formula; space group; method; Debye temperature from elastic wave velocities [K]
orthorhombic ScIn2AlN4; Cmmm, No. 65; DFT-LDA; 637.1